crystal	space group	case	method	remark	hafnium-177 hyperfine interaction tensor eigenvalue closest to zero [MHz]	¹⁷⁷Hf A-tensor eigenvalue of intermediate magnitude [MHz]	hafnium-177 hyperfine interaction tensor eigenvalue farthest from zero [MHz]
monoclinic HfO₂	#14	yttrium replacing hafnium (Y_{Hf}), charge +1, spin 1, about C1 symmetry, nucleus: Hf with 7 O at 2.04 to 2.22 Å, 2.14 Å from the atom with the most spin	HSE06	a lower, rearranged state exists; the isotropic part lacks core polarization	-8.53	-9.06	-9.99
HfZrO₄	#7	iron replacing hafnium (Fe_{Hf}), polar orthorhombic phase, Hf and Zr in alternate (001) planes, charge 0, spin 3, about C1 symmetry, nucleus: Hf with 7 O at 2.02 to 2.31 Å, 4.0 Å from the atom with the most spin	HSE06	hardly checked against measurements for such a metal; a lower, rearranged state exists; the isotropic part lacks core polarization	-1.92	-2.01	-2.06